hcp Ru (21$\bar{3}$1) twin grain boundary with Mo solute atoms, substituting for Ru, 3.21 solute atoms per nm²
functional: r2SCAN
minimum Mo-Ru internuclear distance: 2.46 angstrom
net atomic charge of the Mo solute from Bader analysis: 0.86 e
dilation normal to the GB plane relative to the clean GB: 0.05 angstrom